Simulation summary

crystal, symmetry, method, volume [Å^3/atom]
CoIn4, Im-3m, DFT-LDA, 21.3